Calculated properties

wurtzite Al0.67Sc0.33N(0001) capacitor with short-circuited Pt(111) electrodes, 8 cation planes thick, ordered alloy with zigzag chains of the rarer cation, fcc Pt strained to fit the film, abrupt single-domain model, with Al in place of all the outermost cations at its top interface, polarized toward the top interface, at the interface that the polarization points away from by r²SCAN+rVV10 (remark: not checked against measurements) => areal density of contacts from the film's Al to the electrode's Pt 21.7 per nm², shortest length of contacts from the film's Al to the electrode's Pt 3.02 Å, mean length of contacts from the film's Al to the electrode's Pt 3.05 Å